{"compound": "zinc-blende SiGe", "space_group": "F-43m", "system": "Hg on Si's site, an ordered alloy, net spin 2 μB at charge 0 and 1 μB at charge -1", "method": "HSE06", "remark": "the spin is unsure; such values missed their lab check", "full width at half maximum of the emission band at 0 K for hole capture at charge -1 [eV]": 0.05}
{"compound": "diamond cubic Si", "space_group": "Fd-3m", "system": "Mg on Si's site, net spin 3 μB at charge +1 and 2 μB at charge 0", "method": "HSE06", "remark": "the spin is unsure; such values missed their lab check", "full width at half maximum of the emission band at 0 K for electron capture at charge +1 [eV]": 0.14}
{"compound": "4H-SiC", "space_group": "P63mc", "system": "F on C's site next to a vacancy of Si, on the hexagonal site of Si and the quasi-cubic site of C, net spin 1 μB at charge +2 and 2 μB at charge +1", "method": "HISS", "remark": "may be a broken-symmetry spin state; such values missed their lab check", "full width at half maximum of the emission band at 0 K for electron capture at charge +2 [eV]": 0.35, "full width at half maximum of the emission band at 0 K for hole capture at charge +1 [eV]": 0.35}
{"compound": "cubic C", "space_group": "#227", "system": "substitutional Be, overall spin moment 2 μB when the defect charge is 0, 1 μB when it is -1", "method": "HSE06", "remark": "the spin is unsure; such values missed their lab check", "full width at half maximum of the emission band at 0 K for hole capture at charge -1 [eV]": 0.39}
{"compound": "baddeleyite (ZrO₂)", "system": "Rh replacing Zr, overall spin moment 1 μB when the defect charge is -2, 0 μB when it is -3", "method": "HISS", "remark": "one charge is never the lowest (negative U); the host also self-traps holes; such values missed their lab check", "full width at half maximum of the emission band at 0 K for hole capture at charge -3 [eV]": 0.51}
{"compound": "monoclinic HfO₂", "space_group": "#14", "system": "complex of interstitial H and interstitial H, N↑ − N↓ equivalent to 1 μB at q = -1 and 0 μB at q = -2, higher-lying local minimum at q = -1", "method": "DD-r²SCAN", "remark": "one charge is never the lowest (negative U); it has rearranged away from the named sites; the pair isn't bound at some charges; such values missed their lab check", "full width at half maximum of the emission band at 0 K for electron capture at charge -1 [eV]": 0.61}
{"compound": "α-Al₂O₃", "system": "Al-site vacancy, overall spin moment 3 μB when the defect charge is 0, 2 μB when it is -1", "method": "DD-r²SCAN", "remark": "the spin is unsure; such values missed their lab check", "full width at half maximum of the emission band at 0 K for hole capture at charge -1 [eV]": 0.74}
{"compound": "beta-Si3N4", "space_group": "P63/m", "system": "interstitial Au, net spin 0 μB at charge +1 and 1 μB at charge 0", "method": "HSE06", "remark": "such values missed their lab check", "full width at half maximum of the emission band at 0 K for electron capture at charge +1 [eV]": 0.64, "full width at half maximum of the emission band at 0 K for hole capture at charge 0 [eV]": 0.59}
{"compound": "beta-Ga₂O₃", "space_group": "#12", "system": "interstitial N, N↑ − N↓ equivalent to 0 μB at q = +3 and 1 μB at q = +2, higher-lying local minimum at q = +3", "method": "HSE06", "remark": "the same atoms are lower as another defect; such values missed their lab check", "full width at half maximum of the emission band at 0 K for electron capture at charge +3 [eV]": 0.63}
{"compound": "HfZrO4", "space_group": "Pc", "system": "Pt on Hf's site, net spin 0 μB at charge 0 and 1 μB at charge -1", "method": "HSE06", "remark": "such values missed their lab check", "full width at half maximum of the emission band at 0 K for electron capture at charge 0 [eV]": 0.59}
{"compound": "alpha-quartz SiO₂", "space_group": "#154", "system": "complex of Hf replacing Si and an O-site vacancy, overall spin moment 1 μB when the defect charge is +1, 0 μB when it is 0", "method": "HSE06", "remark": "one charge is never the lowest (negative U); such values missed their lab check", "full width at half maximum of the emission band at 0 K for electron capture at charge +1 [eV]": 0.70, "full width at half maximum of the emission band at 0 K for hole capture at charge 0 [eV]": 0.66}
{"compound": "wurtzite AlN", "space_group": "P63mc", "system": "vacancy of N, net spin 0 μB at charge +1 and 1 μB at charge 0", "method": "r2SCAN", "remark": "such values missed their lab check", "full width at half maximum of the emission band at 0 K for hole capture at charge 0 [eV]": 0.55}
{"compound": "rutile TiO₂", "space_group": "#136", "system": "Ag replacing Ti, overall spin moment 1 μB when the defect charge is -2, 0 μB when it is -3", "method": "HSE06", "remark": "depends on the cell's size; the host also self-traps holes; such values missed their lab check", "full width at half maximum of the emission band at 0 K for hole capture at charge -3 [eV]": 0.45}
{"compound": "zincblende InP", "system": "Ga replacing P, overall spin moment 2 μB when the defect charge is 0, 1 μB when it is -1", "method": "HISS", "remark": "the spin is unsure; such values missed their lab check", "full width at half maximum of the emission band at 0 K for hole capture at charge -1 [eV]": 0.16}
{"compound": "wurtzite GaN", "system": "Ga-site vacancy, overall spin moment 1 μB when the defect charge is -2, 0 μB when it is -3", "method": "HSE06", "remark": "such values missed their lab check", "full width at half maximum of the emission band at 0 K for hole capture at charge -3 [eV]": 0.36}
{"compound": "3C-GaP", "system": "Ru replacing Ga, overall spin moment 0 μB when the defect charge is +1, 1 μB when it is 0", "method": "r2SCAN", "remark": "such values missed their lab check", "full width at half maximum of the emission band at 0 K for electron capture at charge +1 [eV]": 0.15, "full width at half maximum of the emission band at 0 K for hole capture at charge 0 [eV]": 0.14}